r2SCAN meta-GGA run on ScLuAl2O6 (No. 164), nitrogen on the oxygen site (site 1 of 3), on 1 of 18 sublattice sites finished: lattice parameter a = 3.296 angstrom, length of lattice vector c = 11.58 angstrom, average nearest-neighbor distance at the doped site = 1.869 angstrom, change in cell volume per atom = 0.742 %
DFT (PBEsol) run on hcp Re (P63/mmc), Zn substituting for Re, 1 in 36 finished: lattice parameter a = 2.752 angstrom, length of lattice vector c = 4.428 angstrom, average distance from the impurity site to the 12 nearest atoms = 2.746 angstrom, change in cell volume per atom = -0.255 %
DFT (PBEsol) run on Hf4Ni4PbSi3 (No. 215) finished: lattice parameter a = 5.824 angstrom
DFT (PBEsol) run on Sc4InAl2GaN8 (P2/m), Zn substituting for Al, 1 in 4 finished: lattice parameter a = 5.400 angstrom, unit-cell parameter b = 3.093 angstrom, length of lattice vector c = 10.29 angstrom, average distance from the impurity site to the 6 nearest atoms = 2.222 angstrom, change in cell volume per atom = 0.976 %